Simulation summary

PBEsol on HSE06 geometries predicts that a defect pair of the hydrogen interstitial and an yttrium dopant on a zirconium site (H_i–Y_Zr) in HfZrO4 [Pc] (polar orthorhombic phase, Hf and Zr in alternate (001) planes, charge -1, spin 1/2, about C1 symmetry, nucleus: Zr with 7 O at 2.11 to 2.28 Å and 1 H at 2.50 Å, with the most spin) (remark: not checked against measurements; this charge is never the stable one) has a quadrupole coupling eQVzz/h of ⁹¹Zr of 24.4 MHz.
PBEsol on HSE06 geometries gives a molybdenum dopant on an aluminum site (Mo_Al) in α-Al2O3 [R-3c] (charge +1, spin 1, about C1 symmetry, nucleus: Al with 6 O at 1.85 to 1.97 Å, 3.29 Å from the atom with the most spin) a quadrupole coupling eQVzz/h of ²⁷Al of 2.04 MHz and a net spin on the atom (in its Voronoi cell) of 0.006 electrons.
r2SCAN ΔSCF on r2SCAN+rVV10 geometries predicts that a surface Ti atom (bonded to 8 Si, and to Cl and W of the adsorbate; level with the adsorbate-free surface's top heavy atom; one of 2 alike) beside reacted WCl6 (split into Cl3W (on Si and Ti) and 3 × Cl (on Ti)) on bare (001) surface of C54-TiSi2 (coverage 0.64 per nm²) (remark: its lab check passed, but had no case like this; the thin slab distorts; the surface is metastable, as it has a lower form; other products may be lower) has a core-level Ti 2p3/2 binding-energy shift (relative to the substrate's own line) of 0.63 eV, an initial-state part of the Ti 2p3/2 shift (relative to the substrate's own line) of 0.91 eV and a final-state (screening) part of the Ti 2p3/2 shift (relative to the substrate's own line) of -0.28 eV.
r2SCAN meta-GGA gives the recoil ejection of H from the surface of (-111) surface of monoclinic HfO2, originally clean, then dosed with 0.8 HBr per nm² (kick along the outward normal to the H atom, which has 1 H-O bond to the surface and lies 0.39 Å below the highest atom, 1.31 nm² cell at 0 K) (remark: not checked against measurements) a frozen-atom removal energy (to take neutral H far away with every atom frozen) of 5.19 eV.
transition-state theory with Eckart tunneling on ωB97M-V//ωB97X-D3(BJ) gives the gas-phase reaction Ru(dmpd)2 + C6H5OH → Ru(OC6H5)(dmpd) + Hdmpd (second reactant: a molecular model of a phenolic hydroxyl; surface modeled: an oxidised carbon mask, or a resist; Hdmpd: 2,4-dimethyl-1,3-pentadiene, dmpd: 2,4-dimethylpentadienyl) (remark: not checked against measurements; part of the path wasn't followed, so the barrier may be higher) a log10 of the rate constant in cm³ molecule⁻¹ s⁻¹ (100 °C, high-pressure limit) of -24.9, a log10 of the rate constant in cm³ molecule⁻¹ s⁻¹ (200 °C, high-pressure limit) of -22.9, a log10 of the rate constant in cm³ molecule⁻¹ s⁻¹ (300 °C, high-pressure limit) of -21.7 and a log10 of the rate constant in cm³ molecule⁻¹ s⁻¹ (400 °C, high-pressure limit) of -20.8.
DFT (PBEsol) predicts that the band of the O-C stretch of CH3 bonded to O (2 modes per cell) at the reacting site after the step N-H* + Si(nPr)(OMe)3 → N-Si(nPr)(OMe)2* + MeOH on β-Si3N4(0001) with 6.0 NH2 and 6.0 NH per nm² (1.5 nm² cell) (remark: such values missed their lab check in r2SCAN+rVV10; the product may have lower forms) has a harmonic wavenumber (intensity-weighted mean) of 1090 cm-1.
DD-r2SCAN + one-dimensional multiphonon theory with HSE06 coupling gives a copper dopant on a lanthanum site (Cu_La) in hexagonal La2O3 [P-3m1] (net spin 1 μB at charge -1 and 0 μB at charge -2) (remark: it has rearranged away from the named sites; one vibration describes it poorly; such values missed their lab check badly, and real capture can be far faster) a direct multiphonon capture cross-section at 300 K (electron capture at charge -1) of 6.4e-19 cm².
r2SCAN+rVV10 predicts that a free-standing (101) film of 6 cation layers cut from tetragonal (P42/nmc) HfO2 (indexed on a 3.6 × 3.6 × 5.2 Å cell, bare, doped with 1 Ta for Hf and 1 N for O per 45 Å² cell, dopants in the second cation layer) (remark: not checked against measurements; includes the doped film's leaving its phase) has a mean change on doping in the bond vectors of cation layer 1 (counted from the face near the dopants) of 0.50 Å, a mean change on doping in the bond vectors of cation layer 2 (counted from the face near the dopants) of 0.50 Å, a mean change on doping in the bond vectors of cation layer 3 (counted from the face near the dopants) of 0.48 Å, a mean change on doping in the bond vectors of cation layer 4 (counted from the face near the dopants) of 0.48 Å, a mean change on doping in the bond vectors of cation layer 5 (counted from the face near the dopants) of 0.49 Å and a mean change on doping in the bond vectors of cation layer 6 (counted from the face near the dopants) of 0.50 Å.
r2SCAN on HSE06 geometries predicts that a defect pair of a carbon dopant on a nitrogen site and a beryllium dopant on a boron site (C_N–Be_B) in h-BN [P63/mmc] (at the measured lattice, charge 0, spin 1, about C2v symmetry, nucleus: B with 3 N at 1.42 to 1.47 Å, 4.02 Å from the atom with the most spin, mean of 2 alike) (remark: the ground state is unsure) has a quadrupole coupling eQVzz/h of ¹¹B of 3.69 MHz and a net spin on the atom (in its Voronoi cell) of 0.009 electrons.
B3LYP-D4/C-PCM predicts that the first intermediate in the aqueous oxidation of the Si-Si bond of Si(OH)3-SiH(SiH3)2 (a cluster model of silicon) by peracetic acid (3 further explicit waters, etchant at 1 mol/L, multistep oxidation; at this point: adduct) has a Si-Si distance (bond to the leaving group) of 2.373 Å.
HSE06-D3(BJ)//r2SCAN+rVV10 gives the etch step (*Si)2(*SiH)CH + H2O2(g) → (*Si)(*SiH)CH(OH) + *Si(OH) (H2O2 breaking the C-Si back bond; C in place of the reacting Si atom) on H/Si(100)-(2×1) with H-Si-Si-H dimers (1.18 nm² cell) (remark: its k-points omit Γ, so the gap may be too wide) a calculated gap of the thin slab with its surface states (before the step) of 2.08 eV, a highest occupied level of the slab (before the step, relative to vacuum) of -5.43 eV, a lowest unoccupied level of the slab (before the step, relative to vacuum) of -3.35 eV, a calculated gap of the thin slab with its surface states (after the step, with any gaseous product gone) of 2.28 eV, a highest occupied level of the slab (after the step, with any gaseous product gone, relative to vacuum) of -5.26 eV and a lowest unoccupied level of the slab (after the step, with any gaseous product gone, relative to vacuum) of -2.98 eV.
PBEsol ΔSCF on r2SCAN geometries gives a selenium antisite on the zinc site (Se_Zn) in zincblende ZnSe (charge 0, atom: Se with 3 Zn at 2.37 to 2.38 Å, 3.3 Å from the defect) (remark: such values missed their lab check, which had only other elements) a core-level Se 3d binding-energy shift (relative to the perfect crystal) of -0.78 eV.
RPBE//rev-vdW-DF2 predicts that the reaction Al(N(CH3)2)2(iPr-amd)* → Al(N(CH3)2)2* + iPr-amd* on Al-terminated NiAl(100) (iPr-amd: N,N'-diisopropylacetamidinate) (remark: this method puts whole depositions too far uphill) has a reaction energy (each species adsorbed separately) of -1.67 eV.
r2SCAN meta-GGA gives a palladium dopant on a niobium site (Pd_Nb) in ferroelectric LiNbO3 (remark: this charge state isn't settled) a Bader charge of the Pd atom (defect charge +7) of 1.51 e, a Bader charge of the Pd atom (defect charge +6) of 1.51 e, a Bader charge of the Pd atom (defect charge +5) of 1.52 e and a Bader charge of the Pd atom (defect charge +4) of 1.53 e.
PBEsol on rescaled r2SCAN geometries predicts that a free-standing 0.64 nm diameter [110] nanowire of Mo3Si [Pm-3n] (15 atoms per repeat, as Mo11Si4, 300 K, current along the wire) (remark: not checked against measurements; functionals differ widely on its moments; its moments gain little, and may vanish with more k-points) has a ballistic conductance of 2.04 G₀, a ballistic conductance per cross-sectional area of 0.504 ×10¹⁵ S/m², a ratio to the bulk's ballistic conductance per area of 0.654 and a ratio to the bulk's conductivity (at the same constant relaxation time) of 0.172.
r2SCAN meta-GGA gives an O atom (bonded to 2 Ga and 1 Zn; 3.93 Å from the defect) at interstitial H (charge +1; as a hydroxyl; nearest metals Ga at 2.2 Å, Ga at 2.4 Å, Ga at 2.6 Å, Ga at 3.1 Å and Zn at 3.3 Å) in amorphous Ga-Zn oxide (Ga:Zn = 2:1) (remark: such values missed their lab check; a learned potential made the glass) a quadrupole coupling C_Q of ¹⁷O of 5.31 MHz and a field-gradient asymmetry η of 0.71.